Computed values

Hf6Zn7 [R-3m] by r²SCAN => shear modulus 69.2 GPa, Young's modulus 174 GPa, Poisson ratio 0.26, density 11.3 g/cm³, hydrostatic bulk modulus 118 GPa, universal anisotropy index 0.02
BaPdInSn2 [I4mm] by r²SCAN => mean Bader charge (Ba) 1.25 e, mean Bader charge (Pd) -0.89 e, mean Bader charge (In) -0.09 e, mean Bader charge (Sn) -0.13 e
ordered W0.75Mo0.25 [Cm] by r²SCAN => shear modulus 153 GPa, Young's modulus 395 GPa, Poisson ratio 0.29, density 17 g/cm³, hydrostatic bulk modulus 309 GPa, universal anisotropy index 0.06
AuRb5O2 [Cmcm] by r2SCAN+rVV10 => mean Bader charge (Rb) 0.75 e, mean Bader charge (Au) -0.84 e, mean Bader charge (O) -1.46 e
FeLaP [P4/nmm] by r2SCAN+rVV10 => states at the Fermi level 0.23 per eV per atom
HfTi2C [R-3m] by r²SCAN => interband ε2 (0.5 eV) 93, interband ε2 (0.75 eV) 51, interband ε2 (1 eV) 26, interband ε2 (1.25 eV) 19, interband ε2 (1.5 eV) 13, interband ε2 (2 eV) 12
Mg3MnAu4 [P4/mmm] by r²SCAN => mean interband ε2 from 800 to 2500 nm 37
AlBiSr2O6 [I4/m] by r²SCAN => electron effective mass 0.40 electron masses
V2FeNi [P4/mmm] by r²SCAN => resistivity times mean free path along worst axis 7.78 ×10⁻¹⁶ Ω m², spin polarisation of current -38 %
RuUSb2 [P4/nmm] by r²SCAN => permittivity at 633 nm (ε1) -2.5, permittivity at 633 nm (ε2) 25
InLaTe2 [R3m] by r2SCAN+rVV10 => mean Bader charge (La) 1.71 e, mean Bader charge (In) 0.55 e, mean Bader charge (Te) -1.13 e
RuAm2LiO6 [P2_1/c] by r²SCAN => quadrupole coupling size (Ru) 22.4 MHz, highest NQR line (Ru) 5.96 MHz
Ca4SiI4 [C2/m] by r2SCAN+rVV10 => mean Bader charge (Ca) 1.43 e, mean Bader charge (Si) -2.42 e, mean Bader charge (I) -0.83 e
BaCa2RhO5 [Immm] by r²SCAN => elastic constant (C11) 302 GPa, elastic constant (C12) 53.1 GPa, elastic constant (C13) 86.3 GPa, elastic constant (C22) 240 GPa, elastic constant (C23) 66.5 GPa, elastic constant (C33) 237 GPa
Ga2RhLaSi [Imm2] by r²SCAN => mean interband ε2 from 800 to 2500 nm 31
Ag2SrF6 [P2_1/m] by r²SCAN => Curie Weiss temperature -154 K
InBr2Cl [Cm] by HSE06 => calculated band gap 3.90 eV
RbFeS2 [C2/c] by r2SCAN+rVV10 => bulk over shear modulus 2.14, longitudinal sound speed 3.35 km/s, transverse sound speed 1.80 km/s, mean sound speed 2.00 km/s, Debye temperature 201 K, minimum lattice thermal conductivity 0.44 W/(m K)
MnP2O6 (manganese(II) metaphosphate) [C2/c] by r2SCAN+U shifted to the HSE06 gap => refractive index at 589 nm (at 40° from a) 1.61, refractive index at 589 nm (along b) 1.62, refractive index at 589 nm (at 11° from c) 1.63; vs lab value: MnP2O6 (amorphous): refractive index 1.577 (at 546.06 nm, melt-quenched glass)
SnInTe [R-3m] by HSE06 => calculated least direct gap 0.33 eV, calculated band gap with spin-orbit coupling 0.20 eV, calculated least direct gap with spin-orbit coupling 0.20 eV
Ba2Zn4InGa3 [P-4m2] by r²SCAN => interband ε2 (0.5 eV) 32, interband ε2 (0.75 eV) 24, interband ε2 (1 eV) 23, interband ε2 (1.25 eV) 23, interband ε2 (1.5 eV) 19, interband ε2 (2 eV) 17
Pd6YCa [P4/mmm] by r²SCAN (remark: metallic, and in good metals electrons carry most of the heat) => bulk over shear modulus 3.06, longitudinal sound speed 4.30 km/s, transverse sound speed 2.05 km/s, mean sound speed 2.31 km/s, Debye temperature 267 K, minimum lattice thermal conductivity 0.70 W/(m K)
RhCo5Sc6 [Cmmm] by r²SCAN => shear modulus 66.1 GPa, Young's modulus 164 GPa, Poisson ratio 0.24, density 5.88 g/cm³, hydrostatic bulk modulus 107 GPa, universal anisotropy index 0.10
Sb3O2S3 [I4/mmm] by r2SCAN+rVV10 => reflectance (450 nm) 33 %, reflectance (550 nm) 43 %, reflectance (633 nm) 48 %, reflectance (650 nm) 50 %
Bi2PdSr2 [C2/m] by r2SCAN+rVV10 => electrons per atom (filled shells, Pd 4d) 9.5, band centre from the Fermi level (filled shells, Pd 4d) -2.79 eV, electrons per atom (filled shells, Bi 6s) 1.8, band centre from the Fermi level (filled shells, Bi 6s) -10.92 eV, electrons per atom (filled shells, Bi 6p) 4.2, band centre from the Fermi level (filled shells, Bi 6p) -2.40 eV
TiFe2Ba3O8 [Ama2] by r2SCAN+U shifted to the HSE06 gap => refractive index at 589 nm (along a) 2.24, refractive index at 589 nm (along b) 2.21, refractive index at 589 nm (along c) 2.21
Sr6Sb2N [P21/c] by r2SCAN+rVV10 => nearest neighbours (Sr–N) 2.55 Å, nearest neighbours (Sr–Sb) 3.43 Å
InRh5Y4 [P4/mmm] by r²SCAN => shear modulus 38.2 GPa, Young's modulus 104 GPa, Poisson ratio 0.36, density 8.51 g/cm³, hydrostatic bulk modulus 124 GPa, universal anisotropy index 0.78
C20H28Ag2N4O10S2 [P-1] by r2SCAN+rVV10 => elastic constant (C45) -1.9 GPa, elastic constant (C46) -0.2 GPa, elastic constant (C56) -0.8 GPa
UMgRa2O6 [Fm-3m] by r2SCAN shifted to the HSE06 gap + spin-orbit coupling => onset of direct absorption at 10 per μm 4.94 eV, direct absorption at 589 nm 0.00 per μm, efficiency of an ideal solar cell 0.5 μm thick by direct absorption 0.5 %
BaMg9Zn2 [I41/amd] by r²SCAN => colour CIELAB (L*) 90, colour CIELAB (a*) 0.00, colour CIELAB (b*) -2, colour CIELAB (C*) 2
PaMnRbS3 [Cmcm] by r2SCAN+rVV10 => states at the Fermi level per eV per atom of its element (Mn 3d) 0.092, states at the Fermi level per eV per atom of its element (Pa 6d) 0.047, states at the Fermi level per eV per atom of its element (Pa 5f) 0.51, states at the Fermi level per eV per atom of its element (S 3p) 0.003